DFT results

According to DFT (r2SCAN), Al on Hf's site next to interstitial F in monoclinic HfO2 (space group P21/c) (charge -2, on the O site with 3 Hf at 2.04 to 2.14 Å) (remark: such values missed their lab check) has an O 1s binding energy shift relative to defect-free bulk in the initial-state approximation (single atom 1.6 Å from the defect centre) of -1.28 eV, an O 1s binding energy shift relative to defect-free bulk in the initial-state approximation (single atom 2.0 Å from the defect centre) of -0.51 eV, an O 1s binding energy shift relative to defect-free bulk in the initial-state approximation (single atom 2.1 Å from the defect centre) of -0.37 eV, an O 1s binding energy shift relative to defect-free bulk in the initial-state approximation (single atom 2.6 Å from the defect centre) of -0.67 eV, an O 1s binding energy shift relative to defect-free bulk in the initial-state approximation (single atom 2.9 Å from the defect centre) of -0.85 eV and an O 1s binding energy shift relative to defect-free bulk in the initial-state approximation (single atom 3.1 Å from the defect centre) of -0.62 eV.